First-principles data

Mg2CdSnZn4O8 [P1]
functional: DFT (PBE)
remark: doubtful: it includes the strain energy of another functional's geometry
enthalpy of mixing ΔH_mix from the P1 end members MgCdZn₂O₄ and MgSnZn₂O₄: -12.98 meV per atom